{"compound": "N(CH3)2(a) + HCOOH(a) → HN(CH3)2(a) + HCOO(a) on a Mo(111) surface", "method": "rev-vdW-DF2", "remark": "this method missed its lab check", "activation energy E_a (reference: reactants adsorbed separately) [eV]": 0.35}
{"compound": "SnO2 (P42/mnm) with Cl on 1.04% of the O sites (5.7×10²⁰ cm⁻³)", "system": "periodic array of neutral dopants, at the undoped r2SCAN lattice, site symmetry mm2, no spin-orbit coupling", "method": "r²SCAN", "remark": "the same calculation in HSE06 missed its lab check; another form is close in energy, and other methods may prefer it", "computed ΔE_g on doping (host-like band edges) [eV]": -0.002}